Computed values

Q: What does r2SCAN+rVV10 give for monoclinic Rb2 S6 Sc2 U1 (C2/m)?
A: The sizes of spin moments (with spin-orbit coupling, U) is 1.75 μB.

Task: estimate the r2SCAN+U+rVV10 result for trigonal I6 Mn1 Rb1 Sb1 (P312).
Answer: electron density of states mass 2.0 m_e, effective density of conduction states at 300 K 7.3e+19 per cm³, distance to the next conduction band of its spin 0.01 eV, hole mass 9.5 m_e, hole density of states mass 11 m_e and effective density of valence states at 300 K 9.4e+20 per cm³

Task: estimate the r²SCAN result for rhombohedral Ag3 Cl6 Sc1 (R3̄).
Answer: hole mass (in the ab plane) 2.2 m_e and hole mass (along c) 5.7 m_e

Q: What does r2SCAN+rVV10 shifted to the HSE06 gap give for rhombohedral Bi1 S1 Se1 Tl1 (R3m)?
A: The refractive index at long wavelengths is 3.83, the electronic permittivity is 14.6, the refractive index at 589 nm is 4.82, the birefringence at long wavelengths is 0.072, the birefringence at 589 nm is 0.054 and the onset of direct absorption at 1 per μm is 1.09 eV.